- V4Se3S5 (Cm): rev-vdW-DF2 (remark: doubtful: it includes the strain energy of another functional's geometry) mixing energy relative to VSe2 and VS2 in the R-3m structure 3.477 meV per atom